First-principles data

PtCu3RuTa (R3m) by MACE-MPA-0 (machine-learned potential) => E_form -0.07 eV atom⁻¹
Pd2SrS4 (P21/m) by DFT-PBEsol => calculated largest gap near EF 0.796 eV, calculated highest occupied to lowest unoccupied eigenvalue gap 0.796 eV
PbSbO2I, (110)-oriented film, about 11 Å thick (on the ordered crystal's own axes), with Cl for the outermost I by DFT-PBEsol => ionization potential 5.76 eV
IrCa4O6 (R-3c), point defect Mn_Ir, 1 in 4 by DFT-r2SCAN => cell spin magnetic moment 6 μB, highest spin moment of any atom 2.623 μB
InZr2C (R-3m), neutral point defect Va_In, 52-atom cell by r2SCAN+SOC => DOS near EF (about ±0.4 eV) 0.345 states/eV per atom
Ti2FeCoSb2 (R3m), (11-20) surface, 6.2 Å film by DFT-r2SCAN (remark: doubtful) => ionization potential 4.17 eV
hexagonal Na3P (P63/mmc), neutral Na vacancy (9-fold site), 24-atom cell by BLYP => cell spin magnetic moment 0.985 μB, highest spin moment of any atom 0.271 μB
PbCa2I6 (R-3m) by r2SCAN+D3(BJ) => length of lattice vector a 4.512 Å, cell length c 63.46 Å
ordered Sn0.25Si0.75 (Pm) by DFT (LDA) => DOS near EF (about ±0.4 eV) 0.122 states/eV per atom
Heusler InCu2Mn by DFT-HSE06 => calculated band gap 0.00 eV
La8Si5As (I-4), neutral La vacancy (site 2 of 2), 28-atom cell, from the pure elements by DFT-HSE06 (remark: doubtful: it includes the strain energy of another functional's geometry) => defect formation enthalpy ΔHf 3.14 eV
RhKSe2 (11-20) surface (R3m), 9.6 Å film by mBEEF => ionization potential 3.83 eV